DFT results

Calculations on a single Y adatom supported on a WSe2 monolayer sheet with r2SCAN+rVV10 yield a distance to the nearest Se atom (at its lowest site) of 2.79 Å, a height above the clean surface's outermost atom (at its lowest site) of 2.03 Å, a Bader charge (at its lowest site) of 0.99 e and a magnitude of its Hirshfeld spin moment (at its lowest site) of 1.53 μB.